DFT results

formula  system  method  remark  log10 of the surface reaction rate constant relative to the adsorbed state, k in s⁻¹, T = 250 °C
amorphous HfO2 with 6.7 OH per nm²  reaction HfCl4 → HfCl3* + Cl* at a full inhibitor layer of benzoic acid (bound by PhCOOH + OH* → C7H5O2* + H2O; 5.0 per nm²), less one molecule per cell,, 1.19 nm² cell, gas at 10 Pa  transition-state theory on ωB97M-V//r2SCAN+rVV10  not checked against measurements; from a constrained structure, not a true saddle; one patch of a glass that a learned potential made; the top may be a constrained point on the way into the layer; with estimated vibrations  7.1